First-principles data

GGA-PBEsol predicts that Ti2VC3 (P-3m1) has a density of states within about 0.2 eV of the Fermi level of 0.334 states/eV per atom, a shear modulus (Hill average) of 209.9 GPa, a Young's modulus (Hill average) of 506.6 GPa, an elastic constant C11 of 561.5 GPa, an elastic constant C12 of 141.3 GPa and an elastic constant C13 of 160.1 GPa.
MS-B86bl predicts that CsRb2Ir3S6 (Cm) (+2% biaxial strain in the (001) plane) has a volume of 22.6 Å³/atom.
optB86b-vdW+U gives monoclinic Ca1 Hf1 O5 Si1 (#15) a mean electron effective mass of 0.72 m_e.
HSE gives tetragonal C2 Ga4 S1 Se1 (#82) (lattice fixed to that of Al4C2SSe) a computed band gap of 2.19 eV.
N12-SX gives orthorhombic Hf1 O4 Sr2 (#55) ((001) in-plane biaxial strain of -1.5%) a computed band gap of 5.23 eV.
GGA-PBEsol gives orthorhombic Ir2 La2 Zn1 (#71) a longitudinal speed of sound in a polycrystal of 3.555 km/s, a transverse speed of sound in a polycrystal of 1.399 km/s and an elastic Debye temperature of 170.2 K.
SG4 predicts that triclinic Al1 Pd1 Te4 (#2) has a computed band gap of 0.00 eV.
r²SCAN+SOC predicts that tetragonal Ca1 Cu1 Pt1 Si2 (#119) ((001) in-plane biaxial strain of +2.4%) has a density of states within about 0.2 eV of the Fermi level of 0.406 states/eV per atom, an energy relative to the unstrained cell of 9.676 meV/atom and a mean in-plane stress, positive in tension of 3.780 GPa.
PBE0 predicts that rhombohedral Cd2 Mg1 Te4 Zn1 (#160) has a computed band gap of 2.48 eV.
PBEsol+DMFT gives tetragonal Al2 Ru3 W1 (#123) ((100) in-plane biaxial strain of -2%) a computed band gap of 0.00 eV.
MACE-MPA-0 (machine-learned potential) gives Ba3GeS4O (R3m) a formation energy of -1.74 eV/atom.
GGA-PBEsol predicts that orthorhombic Ca1 O2 (#71) (remark: without LO-TO splitting) has a highest zone-center phonon frequency of 908 cm-1.